Simulation summary

HSE06 predicts that ordered Sn0.25Si0.75 (C2/m) has a mean distance from Sn to its 4 nearest neighbours of 2.588 Å.
PBEsol gives Ti2ZrVGe2 (P-4m2) (biaxially strained by -1% in the (001) plane) a lowest optical phonon at the zone centre (negative if imaginary) of 110.7 cm⁻¹.